Task: estimate the rev-vdW-DF2 result for CO adsorbed on Si-terminated CoSi2(111) precovered with 3.6 CO per nm² (A = 1.12 nm²).
Answer: minimum adsorbate–surface C–Co distance 1.74 angstrom and d(C–O) in the adsorbate 1.16 angstrom

Task: estimate the rev-vdW-DF2//r2SCAN+rVV10 result for the reaction O-H* + MoCl5 → O-MoCl4* + HCl at a full inhibitor layer of aniline (bound by aniline + OH* → C6H6N* + H2O; 2.7 per nm²), less one molecule per cell, on amorphous MoO₃ slab with a surface OH density of 4.1 per nm², modeling the native oxide on molybdenum (supercell area of 1.46 nm²) (remark: not checked against measurements; from a constrained structure, not a true saddle; one patch of a glass that a learned potential made; the constraint may raise the top).
Answer: apparent barrier (transition state vs. separated reactants) -0.56 eV, activation barrier relative to the adsorbed state 1.10 eV and increase in TS energy caused by the inhibitor, relative to the uninhibited surface, each at its best site -0.34 eV